First-principles data

crystal	symmetry	functional	300 K resistivity of 8-nm-wide square nanowires calculated with the r²SCAN functional [μΩ-cm]
Au2Ag8CaK	Pmmm, no. 47	r2SCAN	13.8
BeZrB	P63/mmc, no. 194	r2SCAN	24.5
NbHfB4	P6/mmm, no. 191	r2SCAN	16.9
LaInTe	P4/nmm	r2SCAN	73.3
Ti2CN	I41/amd, no. 141	r2SCAN	19.1
6R-calcium disilicide	R-3m, no. 166	r2SCAN	63.4
V3Nb2Si	P63/mmc, no. 194	r2SCAN	48.0
VTi4B4C3	P-3m1, no. 164	r2SCAN	32.6
Be4Hf3LuGe3Si	P-6m2, no. 187	r2SCAN	36.3
Be4Ni5Si2	P-3m1, no. 164	r2SCAN	22.1
In4Sc4N	P4/mmm, no. 123	r2SCAN	47.5
Al3MgDy4B16	Pmm2, no. 25	r2SCAN	16.1